DFT results

We ran DFT (r2SCAN) on a neutral missing Rh atom (VRh) in Rh3Ti4 (I4/mmm, no. 139) and found that its change in net spin moment caused by a single vacancy is 0.00 Bohr magnetons. We ran hybrid DFT (HSE06) on a neutral missing O atom (VO) in Sn2Sr3O7 (Cmcm, no. 63) and found that its change in net spin moment caused by a single vacancy is 0.00 Bohr magnetons. When a neutral missing Ba atom (VBa) in Zn2Pt2Ba3As4 (P-3m1, no. 164) is calculated with DFT (r2SCAN), the change in net spin moment caused by a single vacancy is 0.00 Bohr magnetons. When a neutral missing N atom (VN) in MnSr3N3 (P6_3/m, no. 176) is calculated with DFT (r2SCAN), the change in net spin moment caused by a single vacancy is 1.03 Bohr magnetons. We ran DFT (r2SCAN) on a neutral Mn vacancy in Mn2Ni5Ge (Pbam) and found that its change in net spin moment caused by a single vacancy is -4.95 Bohr magnetons. We ran DFT (r2SCAN) on a neutral missing Ir atom (VIr) in Zn3Ir (Pm-3m, no. 221) and found that its change in net spin moment caused by a single vacancy is 0.00 Bohr magnetons. When a neutral missing Bi atom (VBi) in CoBiS (P2_13, no. 198) is calculated with r²SCAN+rVV10, the change in net spin moment caused by a single vacancy is 1.67 Bohr magnetons. When a neutral O vacancy in BiTi8O7 (Cmmm) is calculated with DFT (r2SCAN), the change in net spin moment caused by a single vacancy is 0.31 Bohr magnetons. We ran DFT (r2SCAN) on a neutral missing Se atom (VSe) in GaInSiTeSe (P3m1, no. 156) and found that its change in net spin moment caused by a single vacancy is 0.00 Bohr magnetons. When a neutral missing Pt atom (VPt) in PtSc4Te (P2_1/m, no. 11) is calculated with DFT (r2SCAN), the change in net spin moment caused by a single vacancy is 0.26 Bohr magnetons. We ran DFT (r2SCAN) on a neutral missing Nb atom (VNb) in Nb3LaSr3O12 (R3, no. 146) and found that its change in net spin moment caused by a single vacancy is 1 Bohr magnetons. We ran DFT (r2SCAN) on a neutral missing O atom (VO) in orthorhombic perovskite InLaO3 and found that its change in net spin moment caused by a single vacancy is 0.00 Bohr magnetons. When a neutral missing O atom (VO) in Ru4ZnO10 (P4_2/mnm, no. 136) is calculated with DFT (r2SCAN), the change in net spin moment caused by a single vacancy is 0.47 Bohr magnetons. When a neutral missing Zn atom (VZn) in Zn2Au3Ba3 (Cmcm, no. 63) is calculated with DFT (r2SCAN), the change in net spin moment caused by a single vacancy is 0.00 Bohr magnetons. We ran DFT (r2SCAN) on a neutral missing vanadium atom (Va_V) in monoclinic VLaO4 and found that its change in net spin moment caused by a single vacancy is 1 Bohr magnetons. When a neutral missing Te atom (VTe) in Ga2SrTe4 (Cccm, no. 66) is calculated with r²SCAN+rVV10, the change in net spin moment caused by a single vacancy is 0.00 Bohr magnetons.